Computed values

Compound	Symmetry	Method	Resistivity times mean free path along worst axis [×10⁻¹⁶ Ω m²]
Tl3Dy5	P63/mcm, #193	DFT-r2SCAN	39.3
Sn2Ag8Mg	C2/m, #12	DFT-r2SCAN	15.9